A pair made of fluorine in an interstitial position and a carbon antisite on the silicon site in 4H-SiC (Si_h site, net magnetic moment 1 μB at q = 0 and 0 μB at q = -1, not the lowest-energy form but a metastable one at q = -1) was studied in DD-r2SCAN + one-dimensional multiphonon theory with HSE06 coupling (remark: one charge is never the lowest (negative U); the pair isn't bound at some charges; from an extrapolated curve; other routes probably dominate; such values missed their lab check badly, and real capture can be far faster), where its σ_p (direct multiphonon, 300 K, q = -1) equals 1.6e-21 cm². A pair made of substitutional cadmium on the gallium site and substitutional cadmium on the gallium site in wurtzite GaN [P63mc] (spin magnetic moments of 2 and 1 μB in charge states 0 and -1, respectively) was studied in HISS + one-dimensional multiphonon theory with HSE06 coupling (remark: the carrier changes its orbital on the way; from an extrapolated curve; near or past the s-wave limit, so it only shows fast capture; such values missed their lab check badly, and real capture can be far faster), where its σ_p (direct multiphonon, 300 K, q = -1) equals 2.1e-12 cm². Co on Ti's site in anatase TiO2 [I41/amd] (net spin 1 μB at charge 0 and 2 μB at charge -1, in a metastable form at charge -1) was studied in HSE06 + one-dimensional multiphonon theory (remark: the same atoms are lower as another defect; a lower electronic state was found; the host also self-traps holes; other routes probably dominate; such values missed their lab check badly, and real capture can be far faster), where its σ_p (direct multiphonon, 300 K, q = -1) equals 1.1e-16 cm², its σ_p (direct multiphonon, 150 K, q = -1) equals 1.9e-16 cm², its σ_p (direct multiphonon, 450 K, q = -1) equals 9.2e-17 cm², its hole trapping coefficient at 300 K via direct multiphonon emission, trap charge state -1 prior to capture equals 1.1e-09 cm³/s and its activation energy of the hole capture cross section near 300 K for charge state -1 equals -0.02 eV. Within HISS + one-dimensional multiphonon theory with HSE06 coupling, a pair made of a missing indium atom and substitutional molybdenum on the indium site in bixbyite In2O3 (6-fold O-coordinated In site (mean distance 2.19 Å) and 6-fold O-coordinated In site (mean distance 2.19 Å), total magnetic moment 0 μB for q = +2 and 1 μB for q = +1, metastable configuration for q = +1) (remark: one charge is never the lowest (negative U); other routes probably dominate; such values missed their lab check badly, and real capture can be far faster) is found to have a direct nonradiative multiphonon electron capture cross section at T = 300 K, initial charge state +2 of 1.1e-16 cm². A pair made of sodium in an interstitial position and substitutional germanium on the silicon site in low quartz (SiO2) (overall spin moment 0 μB when the defect charge is +1, 1 μB when it is 0, metastable arrangement when it is 0) was studied in r2SCAN + one-dimensional multiphonon theory with HSE06 coupling (remark: one charge is never the lowest (negative U); such values missed their lab check badly, and real capture can be far faster), where its σ_p (direct multiphonon, 300 K, q = 0) equals 3e-24 cm². A pair made of substitutional zinc and substitutional tin in diamond cubic Si [Fd-3m] (spin magnetic moments of 0 and 1 μB in charge states 0 and -1, respectively) was studied in HSE06 + one-dimensional multiphonon theory (remark: from an extrapolated curve; other routes probably dominate; such values missed their lab check badly, and real capture can be far faster), where its direct nonradiative multiphonon electron capture cross section at T = 300 K, initial charge state 0 equals 2.2e-23 cm², its direct nonradiative multiphonon electron capture cross section at T = 450 K, initial charge state 0 equals 1.2e-21 cm², its electron capture coefficient C_n at 300 K by direct multiphonon capture, initial charge state 0 equals 4.6e-16 cm³/s and its E_σ for electron capture near 300 K, initial charge state q = 0 equals 0.25 eV. Tungsten in an interstitial position in cubic GaAs (spin magnetic moments of 3 and 2 μB in charge states +3 and +2, respectively) was studied in HISS + one-dimensional multiphonon theory with HSE06 coupling (remark: depends on where the coupling is taken; such values missed their lab check badly, and real capture can be far faster), where its σ_p (direct multiphonon, 300 K, q = +2) equals 1.2e-17 cm². Substitutional silver on the germanium site in argutite (GeO2) (spin magnetic moments of 1 and 2 μB in charge states 0 and -1, respectively) was studied in DD-r2SCAN + one-dimensional multiphonon theory with HSE06 coupling (remark: from an extrapolated curve; other routes probably dominate; depends on where the coupling is taken; such values missed their lab check badly, and real capture can be far faster), where its σ_p (direct multiphonon, 300 K, q = -1) equals 6.2e-20 cm². A pair made of interstitial oxygen and a gallium antisite on the zinc site in ZnGaInO4 [P2/m] (ordered cations, spin moment of 1 μB in the 0 charge state and 0 μB in the -1 charge state) was studied in r2SCAN + one-dimensional multiphonon theory with HSE06 coupling (remark: one charge is never the lowest (negative U); from an extrapolated curve; other routes probably dominate; such values missed their lab check badly, and real capture can be far faster), where its σ_p (direct multiphonon, 300 K, q = -1) equals 4.1e-15 cm². Substitutional nickel on the boron site in cubic BAs (spin magnetic moments of 3 and 2 μB in charge states 0 and -1, respectively) was studied in r2SCAN + one-dimensional multiphonon theory with HSE06 coupling (remark: the carrier changes its orbital on the way; from an extrapolated curve; other routes probably dominate; such values missed their lab check badly, and real capture can be far faster), where its σ_p (direct multiphonon, 300 K, q = -1) equals 6.9e-17 cm². Within HSE06 + one-dimensional multiphonon theory, substitutional sodium in C [Fd-3m] (spin magnetic moments of 1 and 0 μB in charge states -2 and -3, respectively) (remark: an unsure charge correction; other routes probably dominate; the repulsion is overstated; such values missed their lab check badly, and real capture can be far faster) is found to have a direct nonradiative multiphonon electron capture cross section at T = 300 K, initial charge state -2 of 3.2e-24 cm², a direct nonradiative multiphonon electron capture cross section at T = 450 K, initial charge state -2 of 5.3e-23 cm², an electron capture coefficient C_n at 300 K by direct multiphonon capture, initial charge state -2 of 5.4e-17 cm³/s and an E_σ for electron capture near 300 K, initial charge state q = -2 of 0.18 eV. Within HSE06 + one-dimensional multiphonon theory, a pair made of a missing oxygen atom and substitutional sulfur on the oxygen site in monoclinic HfO2 [P21/c] (on O bonded to 3 Hf at 2.08 Å on average and O bonded to 3 Hf at 2.08 Å on average, magnetization 1 μB per cell at charge -1 and 0 μB per cell at charge -2) (remark: it has rearranged away from the named sites; one charge is never the lowest (negative U); such values missed their lab check badly, and real capture can be far faster) is found to have a direct nonradiative multiphonon electron capture cross section at T = 300 K, initial charge state -1 of 3e-18 cm², a direct nonradiative multiphonon electron capture cross section at T = 150 K, initial charge state -1 of 6.6e-19 cm², a direct nonradiative multiphonon electron capture cross section at T = 450 K, initial charge state -1 of 6.1e-18 cm², an electron capture coefficient C_n at 300 K by direct multiphonon capture, initial charge state -1 of 2.8e-11 cm³/s and an E_σ for electron capture near 300 K, initial charge state q = -1 of 0.05 eV. Substitutional lanthanum on the hafnium site in ZrHfO4 [Pc] (spin magnetic moments of 2 and 1 μB in charge states +1 and 0, respectively) was studied in HSE06 + one-dimensional multiphonon theory (remark: the same atoms are lower as another defect; the host also self-traps holes; from an extrapolated curve; near or past the s-wave limit, so it only shows fast capture; such values missed their lab check badly, and real capture can be far faster), where its σ_p (direct multiphonon, 300 K, q = 0) equals 6.2e-15 cm², its σ_p (direct multiphonon, 450 K, q = 0) equals 6.7e-15 cm², its hole trapping coefficient at 300 K via direct multiphonon emission, trap charge state 0 prior to capture equals 4.6e-08 cm³/s and its activation energy of the hole capture cross section near 300 K for charge state 0 equals 0.01 eV. Within r2SCAN + one-dimensional multiphonon theory with HSE06 coupling, W on Al's site in alpha-Al2O3 [R-3c] (net spin 1 μB at charge -2 and 0 μB at charge -3) (remark: one charge is never the lowest (negative U); one vibration describes it poorly; a lower state was found; depends on where the coupling is taken; such values missed their lab check badly, and real capture can be far faster) is found to have a direct nonradiative multiphonon electron capture cross section at T = 300 K, initial charge state -2 of 1.3e-24 cm². A pair made of a missing oxygen atom and substitutional indium on the zinc site in wurtzite ZnO (overall spin moment 0 μB when the defect charge is +3, 1 μB when it is +2, metastable arrangement when it is +2) was studied in DD-r2SCAN + one-dimensional multiphonon theory with HSE06 coupling (remark: one charge is never the lowest (negative U); the pair isn't bound at some charges; one vibration describes it poorly; from an extrapolated curve; such values missed their lab check badly, and real capture can be far faster), where its direct nonradiative multiphonon electron capture cross section at T = 300 K, initial charge state +3 equals 4.8e-14 cm². Within HSE06 + one-dimensional multiphonon theory, a pair made of hydrogen in an interstitial position and substitutional titanium on the silicon site in β-Si3N4 [P63/m] (overall spin moment 1 μB when the defect charge is -2, 0 μB when it is -3, metastable arrangement when it is -2) (remark: a lower electronic state was found; the pair isn't bound at some charges; the repulsion is overstated; such values missed their lab check badly, and real capture can be far faster) is found to have a direct nonradiative multiphonon electron capture cross section at T = 300 K, initial charge state -2 of 4.9e-22 cm², a direct nonradiative multiphonon electron capture cross section at T = 150 K, initial charge state -2 of 3.7e-24 cm², a direct nonradiative multiphonon electron capture cross section at T = 450 K, initial charge state -2 of 6.1e-21 cm², an electron capture coefficient C_n at 300 K by direct multiphonon capture, initial charge state -2 of 6.8e-15 cm³/s and an E_σ for electron capture near 300 K, initial charge state q = -2 of 0.17 eV.